First-principles data

* Al2Cl5F, sheet: PW91 (remark: doubtful: the cell and its end members may not have kept one structure) enthalpy of mixing from the two-dimensional end members AlCl<sub>3</sub> and AlF<sub>3</sub> of the same structure type 17.66 meV per atom